We ran r2SCAN on an oxygen self-interstitial paired with a zirconium-on-hafnium substitution in monoclinic hafnium dioxide in #14 (q = +2) and found that its Bader atomic charge at a single O site (distance to defect centre: 3.3 Å) is -1.27 e, its Bader atomic charge at a single O site (distance to defect centre: 3.6 Å) is -1.34 e, its Bader atomic charge at a single O site (distance to defect centre: 3.8 Å) is -1.35 e, its Bader atomic charge at a single O site (distance to defect centre: 4.0 Å) is -1.33 e, its Bader atomic charge at a single Hf site (distance to defect centre: 4.6 Å) is 2.65 e and its Bader atomic charge at a single O site (distance to defect centre: 4.6 Å) is -1.33 e.